Computed values

compound	case	method	remark	size of the quadrupole coupling C_Q of ⁶⁷Zn (mean over 31 sites where that is Zn) [MHz]	size of the quadrupole coupling C_Q of ⁶⁷Zn (lowest of 31 sites where that is Zn) [MHz]	size of the quadrupole coupling C_Q of ⁶⁷Zn (highest of 31 sites where that is Zn) [MHz]	scatter (1σ) of the size of the quadrupole coupling C_Q of ⁶⁷Zn (over 31 sites where that is Zn) [MHz]	size of the quadrupole coupling C_Q of ⁶⁷Zn (mean over the 19 sites where it's bonded to 3 O and 1 H) [MHz]
InGaZnO4 in the amorphous state	nearest metal to an H on metal at interstitial H (charge -1)	LAK on r2SCAN geometries	such values missed their lab check; a learned potential made the glass; some sites include a lasting rearrangement of the glass; most sites probably have a lower form	20.4	10.0	35.9	6.8	22.1